Calculated properties

With TASK, we obtain for the (100) surface of In4AlN5 in I-4m2 (6.9 Å film) (remark: doubtful: the cells may differ in a second way, such as a distortion that only some of them made, so their differences needn't come from the stated change) an electron affinity of 3.76 eV.
Calculations on the (100) surface of CsThS2F in P21/m (7.9 Å film) with SOGGA yield a surface energy of 0.47 J/m2.
Calculations on a LaCu$_{2}$F$_{6}$(110) slab in C2/m, #12 (7.4 Å thick film) with r²SCAN yield a mean distance to the nearest neighbour of 2.007 Å, a distance between the film's outermost nuclei of 5.945 Å and a shortest distance between two atoms of 1.892 Å.
With r²SCAN, we obtain for BaSrGe$_{2}$ in Pmc2$_{1}$, #26 a density of states within about 0.2 eV of the Fermi level of 0.282 states/eV per atom.
With r²SCAN, we obtain for a Ga$_{4}$AlN$_{2}$P$_{3}$(11-20) slab in R3m, #160 (5.4 Å thick film) an ionization energy of 5.48 eV.
With r²SCAN, we obtain for a FeSb$_{2}$O$_{6}$(100) slab in P4$_{2}$/mnm, #136 (7.0 Å thick film) (remark: doubtful) a spin polarisation near the Fermi level of -54.82 %.
Calculations on a BaMgAu(101) slab in P4/nmm, #129 (11.9 Å thick film) with r²SCAN+SOC yield a work function of 3.37 eV.
With PBEsol, we obtain for a neutral F interstitial in NaCaYF6 in P3 (27-atom cell) a largest shift of a host atom of 1.181 Å.
Calculations on W substituting for Ta (site 1 of 3) in Ta6VC7 in R-3m (5.56% W) with r²SCAN yield a density of states within about 0.4 eV of the Fermi level of 0.350 states/eV per atom.
With HISS, we obtain for a Sr$_{6}$Sb$_{3}$O$_{2}$(101) slab in I4/mmm, #139 (9.7 Å thick film) a density of states within about 0.2 eV of the Fermi level of 0.660 states/eV per atom.
Calculations on a Sc$_{2}$NiAl$_{4}$Si$_{2}$(101) slab in I4/mmm, #139 (7.8 Å thick film) with HSE06 yield a work function of 4.24 eV.
With HSE06, we obtain for tetragonal AgTi₂ZrN in P4/mmm, No. 123 a density of states within about 0.4 eV of the Fermi level of 0.514 states/eV per atom.
With r²SCAN, we obtain for Ta$_{6}$MoW$_{4}$Co in Imm2, #44 a bulk modulus of 249 GPa.
With Stillinger-Weber (force field), we obtain for Hg$_{2}$Zn$_{8}$S$_{2}$Te$_{7}$Se in C2, #5 a shear modulus (Hill average) of 22.84 GPa, a Young's modulus (Hill average) of 61.08 GPa, a highest zone-centre vibration of the computed cell of 406.2 cm⁻¹, an energy of mixing from HgZn4SSe4 and HgZn4STe4 in the I-4m2 structure of 4.106 meV/atom, a Poisson's ratio (Hill average) of 0.337 and a longitudinal speed of sound in a polycrystal of 3.920 km/s.
Calculations on a neutral sodium self-interstitial (Na$_\text{i}$) in Cs$_{2}$NaWF$_{6}$ in Fm-3m, #225 (30-atom supercell, elemental reference states) with r²SCAN yield a defect formation energy of 1.35 eV.
Calculations on the (110) surface of MgZr4Zn in P4/mmm (6.6 Å film) with r²SCAN yield a density of states within about 0.2 eV of the Fermi level of 1.221 states/eV per atom.
With r²SCAN+rVV10, we obtain for a neutral Ga-on-Pd antisite in MgPd2Ga in P4/mmm (32-atom cell, from the pure elements) a defect formation energy of 1.29 eV.
With HSE06, we obtain for FeCo$_{3}$Al$_{2}$ in P4/mmm, #123 a density of states within about 0.4 eV of the Fermi level of 0.167 states/eV per atom, a spin polarisation near the Fermi level of 31.59 % and a largest spin moment on one atom of 3.236 μB.
With r²SCAN, we obtain for a slab cut parallel to the (010) plane of TiNb$_{3}$Ga$_{2}$ (around 13 Å in thickness, indices relative to the ordered structure's axes) a work function of 4.34 eV.
Calculations on LaPtGe$_{2}$ in P2$_{1}$/m, #11 with HSE06 yield a calculated band gap of 0.00 eV.
With PBEsol, we obtain for a Hf$_{2}$NiC(001) slab in Cmcm, #63 (8.4 Å thick film) a work function of 3.72 eV.
Calculations on alpha-NaN$_{3}$ with PBEsol yield a hole mass (harmonic mean over directions) of 2.311 m_e.
Calculations on Cd substituting for Zn in ZnTiSiO5 in Cc (1 in 4) with r²SCAN+D3(BJ)-ATM yield a substitution energy of 0.49 eV.
With r²SCAN, we obtain for a Va_Ti⁰ center in tetragonal TiBaN₂ in P4/nmm, No. 129 (32-atom cell) (remark: doubtful) a net spin moment of the cell of 4 μB and a largest spin moment on one atom of 0.965 μB.